Q: What does GGA-PBE give for the (100) surface of GaAlS3 [C2/m] (15.1 Å film)?
A: The electron affinity is 4.65 eV.

Q: What does BLYP give for a freestanding sheet of Pt₄SeS₇ (remark: doubtful)?
A: The electron affinity is 4.47 eV.

Task: estimate the HSE06@PBE result for the Pb₂SSe(112̄0) surface [R3̄m] (thickness t = 8.6 Å).
Answer: electron affinity 3.23 eV

Q: What does r²SCAN give for the polar orthorhombic ZrO₂(010) surface (thickness t = 5.1 Å)?
A: The electron affinity is 3.67 eV.
As measured, ZrO2 (phase not stated) has an electron affinity of 2.4 eV.

Q: What does revTPSS give for the Al₂InPAs₂(100) surface [I4̄m2] (thickness t = 10.1 Å)?
A: The electron affinity is 4.54 eV.

Task: estimate the r2SCAN+D3(BJ)-ATM result for a (110)-oriented film of Sc₂YN₃ (slab thickness ca. 9 Å, Miller indices {100} referred to the underlying cubic lattice).
Answer: electron affinity 2.82 eV

Task: estimate the PBE0@PBE result for the CuPt-ordered Ga₂PAs(112̄0) surface (thickness t = 7.8 Å).
Answer: electron affinity 3.49 eV

Task: estimate the PBE+D4 result for the (11-20) surface of InGa2AsSb2 [P3m1] (6.5 Å film).
Answer: electron affinity 4.47 eV

Q: What does r2SCAN+D3(BJ) give for a (112̄0)-oriented film of AlGaAs₂ (film thickness ~10 Å, {110}-oriented with respect to the parent cubic axes, P in place of the outermost As)?
A: The electron affinity is 4.39 eV.

Q: What does GGA-PBE give for a sheet of Sc2Ge2S5 [P-3m1] (1 layer)?
A: The electron affinity is 5.04 eV.

Q: What does GGA-PBEsol give for the (001) surface of PdF2 [Pa-3] (10.5 Å film) (remark: doubtful: the cells may differ in a second way, such as a distortion that only some of them made, so their differences needn't come from the stated change)?
A: The electron affinity is 6.11 eV.

Task: estimate the GGA-PBEsol result for the wurtzite MgTe(101̄0) surface (thickness t = 7.9 Å).
Answer: electron affinity 3.42 eV

Q: What does HSE06@PBE give for the beta-Ge₃N₄(0001) surface (thickness t = 4.6 Å)?
A: The electron affinity is 5.36 eV.

Q: What does HSE06@PBE give for the SnGeSe₂(110) surface [Cmc2₁] (thickness t = 8.3 Å)?
A: The electron affinity is 3.63 eV.

Q: What does GGA-PBE give for the neutral tin vacancy in a sheet of Sn₂GeSe₆ (cell size N_atoms = 27) (remark: doubtful)?
A: The electron affinity is 4.94 eV.

Task: estimate the GGA-PBE result for the AlGa₂P₂Sb(112̄0) surface [P3m1] (thickness t = 6.1 Å).
Answer: electron affinity 4.85 eV

Q: What does vdW-DF give for the scheelite-type YAsO₄(001) surface (thickness t = 8.4 Å)?
A: The electron affinity is 3.36 eV.

Q: What does GGA-PBEsol give for the HgSrBaAs₂(112̄0) surface [P3m1] (thickness t = 6.9 Å)?
A: The electron affinity is 2.99 eV.

Task: estimate the GGA-PBE result for the xenotime-type LuPO₄(110) surface (thickness t = 4.8 Å).
Answer: electron affinity 3.16 eV

Task: estimate the rSCAN result for the (110) surface of chalcopyrite AgGaS2 [I-42d] (4.1 Å film).
Answer: electron affinity 3.87 eV

Task: estimate the HSE03 result for a freestanding sheet of Sn₃TiS₇Se.
Answer: electron affinity 5.79 eV

Q: What does r²SCAN give for the Hf₂LaKO₆(100) surface [I4̄2m] (thickness t = 11.4 Å)?
A: The electron affinity is 1.87 eV.

Task: estimate the PBE+D3(BJ) result for the Ga₃As₂Sb(112̄0) surface [P3m1] (thickness t = 4.1 Å).
Answer: electron affinity 3.76 eV

Task: estimate the WC result for the VGaC₂(112̄0) surface [P6₃mc] (thickness t = 4.9 Å).
Answer: electron affinity 3.95 eV

Q: What does GGA-PBEsol give for the Zn₃SeTe₂(112̄0) surface [P3m1] (thickness t = 4.2 Å)?
A: The electron affinity is 3.10 eV.

Task: estimate the GGA-PBE result for the SnGeSTe(010) surface [Cm] (thickness t = 8.4 Å).
Answer: electron affinity 3.90 eV

Task: estimate the r²SCAN result for the Ti₃O₅(001) surface [Cmcm] (thickness t = 5.0 Å).
Answer: electron affinity 3.68 eV

Q: What does HSE06@PBE give for the (001) surface of GeSiO4 [P21] (14.3 Å film)?
A: The electron affinity is 5.02 eV.

Q: What does RPBE give for a freestanding sheet of SnSb₂Te₄?
A: The electron affinity is 4.01 eV.

Task: estimate the PBE+D3(BJ) result for a freestanding sheet of CaH₂O₂ [P3̄m1] (2-layer).
Answer: electron affinity 1.17 eV

Task: estimate the GGA-PBEsol result for the AlGa₂As₃(010) surface [Cm] (thickness t = 12.1 Å).
Answer: electron affinity 4.19 eV

Task: estimate the GGA-PBEsol result for a (11-20) film of MgCdS2 (about 8 Å thick ({110} on the underlying cubic axes), with Te for the outermost S).
Answer: electron affinity 3.74 eV